DFT results

Within HSE06, MgMnMo2N4 in P-3m1 is found to have a largest spin moment on one atom of 3.764 μB.